First-principles data

non-crystalline SiCN hydrogenated to 39 at.% H (cell formula Si$_{36}$N$_{22}$C$_{28}$H$_{54}$), reaction Si-H + CH3OH → Si-OCH3 + H2 of one molecule with one Si-H bond, at one 1.49 Å bond picked as typical, with the attacked Si bonded to 1 H, 2 N and 1 C, and the leaving H to 1 Si, at the transition state
functional: r²SCAN+rVV10
remark: the glass is a bond-switching model
Bader charge of the attacked Si: 2.96 e
Bader charge of the leaving H: -0.50 e
Bader charge of the molecule's O: -1.26 e
Bader charge of the transferred H: 0.44 e

hydrogenated amorphous silicon carbide (SiC:H) with 42% H (modelled as Si40C44H60), reaction Si-Si + H2O → Si-OH + H-Si of one molecule with one Si-Si bond, at one 2.39 Å bond picked for a low transition state, with the attacked Si bonded to 2 C and 2 Si, and the leaving Si to 1 H, 2 C and 1 Si at angles of 98°, 116° and 116° to the bond, in the product
functional: r²SCAN+rVV10
remark: the glass is a bond-switching model
Bader charge of the attacked Si: 2.23 e
Bader charge of the leaving Si: 2.72 e
Bader charge of the molecule's O: -1.43 e
Bader charge of the transferred H: -0.68 e